{"formula": "W2Mo2S5Te3", "sg": "P3m1", "case": "Nb dopant on a W site (Nb_W) (next to 6 S), 1 in 6", "xc": "r²SCAN+rVV10", "computed E_LUMO − E_HOMO [eV]": 0.000}
{"formula": "PtNi3", "sg": "R-3m", "case": "(11-20) face, 7.8 Å film", "xc": "LDA", "workfunction [eV]": 4.74}
{"formula": "Zn2GaPN4", "sg": "I-4", "case": "(100) face, 8.9 Å film", "xc": "LDA", "ionization energy [eV]": 6.52}
{"formula": "ZrRu2Sn", "sg": "P4/mmm", "case": "neutral Zr antisite on the Ru site (Zr_Ru), 32-atom cell", "xc": "HSE06", "remark": "doubtful: the moment doesn't fit the electron count, so bands are partly filled on this k-mesh", "computed E_LUMO − E_HOMO [eV]": 0.000, "total spin magnetic moment of the cell [Bohr magnetons]": 1, "maximum site-projected spin moment [Bohr magnetons]": 0.540}